[BEEF-vdW on rev-vdW-DF2 geometries] clean wurtzite ZnO(10-10) slab, ordered monolayer of the phosphonic acid C6H2F5O3P (R-PO(OH)2 → RPO3H* + H*, R = pentafluorophenyl, H* on a surface anion), 2.98 molecules per nm², 1 per cell (remark: this kind of calculation missed its lab check; such changes were mostly too negative): work function change upon coating (vacuum level shift, no band bending) = 1.06 eV
[optB88-vdW on rev-vdW-DF2 geometries] bare Au(111), ordered monolayer of the phosphonic acid C6H6F9O3P (R-PO(OH)2 → RPO3H* + ½ H2, R = 1H,1H,2H,2H-perfluorohexyl), 2.75 molecules per nm², 1 per cell (remark: this kind of calculation missed its lab check; such changes were mostly too negative; noisy by about 0.05 eV; without the herringbone reconstruction): ΔΦ = 0.80 eV
[rev-vdW-DF2] bare WC(0001), ending in W, ordered monolayer of the carboxylic acid C11H5F17O2 (R-COOH → RCOO* + ½ H2, R = 1H,1H,2H,2H-perfluorodecyl), 2.28 molecules per nm², 1 per cell (remark: this kind of calculation missed its lab check; such changes were mostly too negative; a carboxylate has bent over, and binds through its carbon too): ΔΦ = -0.30 eV
[r²SCAN+rVV10 on rev-vdW-DF2 geometries] bare AlN(10-10), ordered monolayer of the alcohol C18H38O (R-OH → RO* + H*, R = octadecyl, H* on a surface anion), 4.32 molecules per nm², 2 per cell (remark: this kind of calculation missed its lab check; such changes were mostly too negative): work function change upon coating (vacuum level shift, no band bending) = -0.16 eV
[optB88-vdW on rev-vdW-DF2 geometries] unmodified RuO2 (110) surface, ordered monolayer of the thiol C4H10S (R-SH → RS* + H*, R = butyl, H* on a surface anion), 2.55 molecules per nm², 1 per cell (remark: this kind of calculation missed its lab check; r2SCAN+rVV10's magnetism here may be an artefact; such changes were mostly too negative; noisy by about 0.05 eV; without spin, though the layer may be magnetic): ΔΦ = -0.92 eV
[rev-vdW-DF2] bare rutile GeO2(110), ordered monolayer of the phosphonic acid C4H11O3P (R-PO(OH)2 → RPO3H* + H*, R = butyl, H* on a surface anion), 4.2 molecules per nm², 3 per cell (remark: this kind of calculation missed its lab check; sensitive to the slab's thickness; such changes were mostly too negative; not every molecule is bonded to the surface; protons moved, so the layer isn't quite the equation's product): work function change upon coating (vacuum level shift, no band bending) = -2.65 eV
[optB88-vdW on rev-vdW-DF2 geometries] Ta(110) (clean surface), ordered monolayer of the sulfonic acid C12H26O3S (R-SO3H → RSO3* + ½ H2, R = dodecyl), 4.35 molecules per nm², 1 per cell (remark: this kind of calculation missed its lab check; such changes were mostly too negative; noisy by about 0.05 eV; its size may be too small, as electrons can leak through the layer): ΔΦ = -3.42 eV
[optB88-vdW on rev-vdW-DF2 geometries] bare (010) facet of the β polymorph of Ga2O3, ordered monolayer of the carboxylic acid C11H5F17O2 (R-COOH → RCOO* + H*, R = 1H,1H,2H,2H-perfluorodecyl, H* on a surface anion), 1.46 molecules per nm², 1 per cell (remark: this kind of calculation missed its lab check; such changes were mostly too negative): work function change upon coating (vacuum level shift, no band bending) = -0.68 eV
[BEEF-vdW on rev-vdW-DF2 geometries] hydroxylated m-ZrO2 (-111) facet with 4.5 bridging OH groups per nm², ordered monolayer of the silanetriol C18H40O3Si (O-H* + R-Si(OH)3 → O-Si(OH)2R* + H2O, R = octadecyl), 2.25 molecules per nm², 1 per cell (remark: this kind of calculation missed its lab check; such changes were mostly too negative; the silanes aren't cross-linked; protons moved, so the layer isn't quite the equation's product; includes a rearrangement of the surface): work function change upon coating (vacuum level shift, no band bending) = -0.61 eV
[r²SCAN+rVV10 on rev-vdW-DF2 geometries] bare hexagonal La2O3(0001), ordered monolayer of the thiol C18H38S (R-SH → RS* + H*, R = octadecyl, H* on a surface anion), 4.99 molecules per nm², 2 per cell (remark: this kind of calculation missed its lab check; such changes were mostly too negative; includes a rearrangement of the surface): work function change upon coating (vacuum level shift, no band bending) = 0.02 eV
[BEEF-vdW on rev-vdW-DF2 geometries] bare Cu(100), ordered monolayer of the phosphonic acid C11H26NO3P (R-PO(OH)2 → RPO3H* + ½ H2, R = 11-aminoundecyl), 3.94 molecules per nm², 1 per cell (remark: this kind of calculation missed its lab check; such changes were mostly too negative): ΔΦ = -2.17 eV
[optB88-vdW on rev-vdW-DF2 geometries] bare tetragonal SrTiO3(001), SrO-ended, ordered monolayer of the carboxylic acid C11H5F17O2 (R-COOH → RCOO* + H*, R = 1H,1H,2H,2H-perfluorodecyl, H* on a surface anion), 1.65 molecules per nm², 1 per cell (remark: this kind of calculation missed its lab check; such changes were mostly too negative): work function change upon coating (vacuum level shift, no band bending) = 1.25 eV